Task: estimate the HSE result for MoTe4W [Amm2, #38].
Answer: calculated band gap Eg 1.38 eV

Task: estimate the HSE result for cubic indium germanate.
Answer: calculated band gap Eg 3.07 eV
As measured, In2Ge2O7 (C2/m) has a band gap of 4.43 eV.

Task: estimate the HSE result for Cd8S3SeTe4 [C2, #5] (on the lattice of Hg8SeS3Te4).
Answer: calculated band gap Eg 1.49 eV

Task: estimate the r²SCAN result for AgTi2Zr2 [Cmmm, #65].
Answer: calculated band gap Eg 0.00 eV